Computed values

Calculations on 2H-SiGe(10-10) (13.5 Å slab, dangling bonds saturated with H) with r2SCAN yield a z_max − z_min of the non-H nuclei in the slab of 11.19 angstrom and a closest contact distance among atoms other than hydrogen of 2.386 angstrom. Calculations on FeCo2Ni2 (C2/m) with r2SCAN yield a calculated band-gap energy of 0.00 eV. With r2SCAN, we obtain for Ni2Pt4Ge3 (Amm2) (remark: doubtful: it includes the strain energy of another functional's geometry) an enthalpy of formation of -0.30 eV atom⁻¹. Calculations on hexagonal ZnTe(10-10) (P6_3mc) (film thickness 14.8 Å) with PBEsol yield a surface energy of 0.30 J/m2. In the lab, ZnTe (F-43m) shows a surface energy of 0.56 J/m² ((110) face, fracture energy, fracture experiments). With PBE+D3(BJ), we obtain for the P_C defect (site 2 of 4) in 8H-SiC (P6_3mc) (with 12.5% phosphorus) a calculated energy gap between occupied and unoccupied states of 0.000 eV. Calculations on the Ba_Rb defect in RbAu (Pm-3m) (with 12.5% barium) with r2SCAN yield a length of lattice vector a of 4.085 angstrom, a doped-site bond distance d_avg, averaged over the 8 nearest neighbours of 3.363 angstrom and a volume change per atom of -1.072 %. With CHGNet 0.3.0 (machine-learned potential), we obtain for ThCr2Si2-type BaCo2As2(101) (I4/mmm) (film thickness 3.8 Å) a surface energy of 0.72 J/m2. Calculations on Zn6Te2S3Se (Pmm2) with Stillinger-Weber (force field) yield a Voigt–Reuss–Hill shear modulus of 31.10 GPa, an isotropic Young's modulus in the Voigt–Reuss–Hill (VRH) scheme of 83.47 GPa, an ω_max(Γ) of the simulation cell of 440.1 cm^-1 and an alloy formation enthalpy from the P-4m2 parent compounds Zn6S5Se and Zn6Te5Se of 32.10 meV per atom.